Calculated properties

Crystal & Space group & Case & Functional & Remark & Result \\
\hline
KNa2P & Fm-3m, cubic & - & hybrid DFT (HSE06) & - & calculated energy band gap 1.7 eV \\
Cu2O3 & Fdd2, orthorhombic & (110) facet, thickness t = 14.9 Å & hybrid DFT (HSE06) & - & calculated smallest direct gap 0.853 eV \\
HfSn2S3Se3 & R3, rhombohedral & - & DFT (LDA) & - & calculated maximum gap around the Fermi energy 0.310 eV; calculated energy of the lowest unoccupied state relative to the highest occupied state 0.310 eV \\
NaLi2LaP2 & P-3m1, trigonal & - & PET-OMat-S+D3(BJ) (machine-learned potential) & - & C44 52.64 GPa; Poisson's ratio (Hill) 0.174; vL (polycrystal) 5.785 km/s; polycrystalline transverse sound velocity 3.636 km/s; elastic Debye temperature θD 453.7 K \\
Y2Co2Zn & P4/mbm & Al substituting for Zn, 1 in 6 & PBEsol+DMFT & - & largest lasting magnetic moment of any d shell in the paramagnetic regime 0.332 μB; maximum short-time (τ = 0) d-shell moment 1.454 μB \\
Zr4Ta2C5 & C2/m, monoclinic & substitutional N impurity at the C site (site 2 of 3), 1 out of 15 & r²SCAN+SOC & doubtful: it includes the strain energy of another functional's geometry & ΔE_sub -1.5 eV \\
Zr2SiGeO8 & I-4m2, tetragonal & - & rigid-ion Morse (force field) & - & elastic Debye temperature θD 655.8 K \\
Cu3ZnAl2 & Imma, orthorhombic & (001) facet, thickness t = 6.3 Å & vdW-DF2 & - & vacuum work function 4.8 eV \\
InGa5Sb6 & P3m1, trigonal & neutral vacancy on the Ga sublattice (site 5 of 5), relative to the pure elements, supercell of 36 atoms & DFT (LDA) & doubtful: it includes the strain energy of another functional's geometry & formation energy 2.2 eV \\
Sc2PdCu2 & P4/mbm, tetragonal & (100) facet, thickness t = 13.7 Å & hybrid DFT (HSE06) & - & calculated energy band gap 0.0 eV \\
TaMo3Ge4Si4 & Pm, monoclinic & substitutional Al impurity at the Si site (next to 3 Ge, 3 Mo, 2 Si and 2 Ta), 1 out of 8 & hybrid DFT (HSE06) & - & N(E) within ~0.4 eV of EF 0.209 states/eV per atom \\
Ta4FeCo & I422, tetragonal & neutral vacancy on the Co sublattice, simulation box of 24 atoms & DFT-PBEsol & - & N(E) within ~0.4 eV of EF 1.098 states/eV per atom \\
Pt5Ag6 & - & (100) slab, ≈9-Å-thick layer, film plane {211} in the underlying cubic frame, outermost Pt exchanged for Ni & hybrid DFT (HSE06) & - & calculated energy band gap 0.0 eV \\
CaScIn6 & P4/mmm & neutral Sc vacancy, 32-atom cell, from the pure elements & mBEEF & doubtful: it includes the strain energy of another functional's geometry & formation energy 1.7 eV \\
Zr2Pd3PtSi4 & C222 & - & DFT-PBEsol & - & volume per atom 16 Å³/atom \\
ZrSnS4 & Cm, monoclinic & - & r²SCAN+D3(BJ) & - & volume per atom 23 Å³/atom \\